Crystal; Symmetry; System; Theory; Remark; Result
orthorhombic TaMoW6; Cmmm, #65; -; r²SCAN; -; volume 16 Å3/atom
monoclinic SrN3I; P21/m, #11; -; BEEF-vdW; -; volume 22 Å3/atom
triclinic As2OS2; P1, #1; -; PBEsol+D3(BJ); doubtful: it relaxed to a cell whose proportions differ from the given one's by over 8%; volume 17 Å3/atom
cubic MnAl (manganese aluminum); Pm-3m, #221; -; WC; -; net spin moment 1.0 Bohr magnetons per atom
tetragonal ZrGa2Al3; P-4m2, #115; -; GGA-PBEsol; -; "density of states N(E) averaged over approximately EF ± 0.4 eV 0.414 states/eV per atom; highest Γ-point phonon frequency of the simulation cell 333.4 1/cm"
orthorhombic Ti3ZnAl2; Cmmm, #65; -; GGA-PBEsol; -; "vL (polycrystal) 6.498 km s⁻¹; transverse wave speed cT in a polycrystalline solid 3.542 km s⁻¹; Debye temperature from elastic constants 472.5 K"
rhombohedral Cs2AuCl; R-3m, #166; -; GGA-PBEsol; -; "shear modulus (VRH average) 5.55 GPa; Young's modulus (Voigt–Reuss–Hill average) 14.46 GPa; elastic constant C11 19.02 GPa; elastic constant C12 6.85 GPa; elastic constant C13 10.35 GPa"
orthorhombic Ru3Ni; Pmm2, #25; -; GGA-PBEsol; -; volume 13 Å3/atom
orthorhombic NbRh2Zn; Fmmm, #69; -; GGA-PBEsol; -; volume 14 Å3/atom
tetragonal Mg3TaPd4; P4/mmm, #123; -; GGA-PBEsol; without LO-TO splitting; highest Γ-point phonon frequency 298 1/cm
Cd5ZnSeS3Te2; Cm; -2% biaxial strain in the (010) plane; HSE; -; theoretical bandgap 1.6 eV
tetragonal KLiAl2Si2; P4mm, #99; -; GGA-PBEsol; -; ΔEf -0.1 eV atom⁻¹
InHfF5; Imm2; -; r²SCAN+SOC; -; theoretical Eg (direct) 4.070 eV
tetragonal Cs5AuO2Te; P4/mmm, #123; -; GGA-PBEsol; without LO-TO splitting; highest Γ-point phonon frequency 575 1/cm
triclinic Cu2GaAlOSe3; P1, #1; -; SevenNet-0 (machine-learned potential); -; ΔEf -0.8 eV atom⁻¹
MgAu2Se4; I41/a; -; PET-OMat-S (machine-learned potential); -; volume 23 Å3/atom